First-principles data

crystal; case; functional; remark; result
amorphous Ga-Zn oxide (Ga:Zn = 1:1); O atom (bonded to 1 Ga and 3 Zn at 1.89 to 2.13 Å), defect-free, quenched sample 1; r2SCAN with semicore states; "such values missed their lab check; a learned potential made the glass"; nuclear quadrupole coupling constant C_Q of ¹⁷O -2.43 MHz
amorphous InGaZnO4 of low density (5.53 g/cm³); "O atom (bonded to 1 In, 1 Ga and 2 Zn; 3.20 Å from the defect) at interstitial H (charge +1; as a hydroxyl; nearest metals Ga at 2.4 Å, Ga at 2.6 Å, Zn at 2.6 Å, Zn at 2.9 Å and Ga at 3.0 Å)"; r2SCAN meta-GGA; "such values missed their lab check; a learned potential made the glass"; "nuclear quadrupole coupling constant C_Q of ¹⁷O 2.54 MHz; asymmetry parameter of the nuclear quadrupole interaction 0.51"
a-InGaZnO (In:Ga:Zn = 3:1:2); O atom (bonded to 3 In and 1 Zn at 1.99 to 2.25 Å), defect-free, quenched sample 5; r2SCAN meta-GGA; "such values missed their lab check; a learned potential made the glass"; "nuclear quadrupole coupling constant C_Q of ¹⁷O 1.96 MHz; asymmetry parameter of the nuclear quadrupole interaction 0.19"
amorphous In-Ga-Zn oxide (In:Ga:Zn = 2:1:2); "O atom (bonded to 2 In and 1 Zn; 2.85 Å from the defect) at an O vacancy holding one H (charge +1; as H on metal; the missing O was bonded to 3 In and 1 Zn; nearest metals Zn at 1.8 Å, In at 2.2 Å, In at 2.4 Å, In at 2.6 Å and In at 3.2 Å)"; LAK on r2SCAN geometries; "such values missed their lab check; a learned potential made the glass"; nuclear quadrupole coupling constant C_Q of ¹⁷O -2.69 MHz
amorphous oxide of In and Zn in the atomic ratio 5:1; "O atom (bonded to 2 In and 2 Zn; 3.03 Å from the defect) at an O vacancy (charge +2; the missing O was bonded to 4 In; nearest metals In at 2.3 Å, In at 2.5 Å, In at 2.6 Å, In at 2.7 Å and Zn at 3.2 Å)"; LAK on r2SCAN geometries; "such values missed their lab check; a learned potential made the glass; the sign means little, as η is near 1"; nuclear quadrupole coupling constant C_Q of ¹⁷O 2.05 MHz
a-InGaZnO (In:Ga:Zn = 2:1:1); "O atom (bonded to 1 In, 1 Ga and 1 Zn; 3.04 Å from the defect) at an O vacancy holding one H (charge +1; as H on metal; the missing O was bonded to 1 Ga and 2 Zn; nearest metals Ga at 1.9 Å, Zn at 2.0 Å, Zn at 2.8 Å, Zn at 3.0 Å and Zn at 3.3 Å)"; LAK on r2SCAN geometries; "such values missed their lab check; a learned potential made the glass; the sign means little, as η is near 1"; nuclear quadrupole coupling constant C_Q of ¹⁷O 3.39 MHz
a-InGaZnO (In:Ga:Zn = 1:3:6); "O atom (bonded to 1 Ga and 2 Zn; 3.15 Å from the defect) at an O vacancy (charge +2; the missing O was bonded to 2 Ga and 2 Zn; nearest metals Zn at 2.4 Å, Ga at 2.4 Å, Zn at 2.5 Å, Ga at 3.0 Å and Zn at 3.1 Å)"; r2SCAN meta-GGA; "such values missed their lab check; a learned potential made the glass"; "nuclear quadrupole coupling constant C_Q of ¹⁷O 6.02 MHz; asymmetry parameter of the nuclear quadrupole interaction 0.28"
amorphous In-Ga-Zn oxide (In:Ga:Zn = 3:1:1); "O atom (neighbours Zn at 1.95 Å (which has 4 O), Zn at 1.96 Å (4 O), Zn at 1.97 Å (4 O), In at 2.11 Å (6 O); 2.91 Å from the defect) at an O vacancy holding one H (charge +1; as H on metal; the missing O was bonded to 2 In and 2 Zn; nearest metals Zn at 1.8 Å, In at 2.2 Å, Zn at 2.6 Å, In at 3.1 Å and Ga at 3.1 Å)"; r2SCAN meta-GGA; "such values missed their lab check; a learned potential made the glass"; "nuclear quadrupole coupling constant C_Q of ¹⁷O 2.91 MHz; asymmetry parameter of the nuclear quadrupole interaction 0.28"